Simulation summary

* Ga_Si near the Si3N4/Al0.25Ga0.75N polar-face interfaces, 1.7 Å on the a-Si3N4 side of interface 1, Al0.25Ga0.75N(0001) metal face, site bonded to 4 N atoms: TASK (remark: one site in one model; one charge is only metastable; the glass itself may hold the carrier; the same calculation in HSE06 missed its lab check) thermodynamic charge transition level ε(0/-1) referenced to the Al0.25Ga0.75N valence band maximum 0.33 eV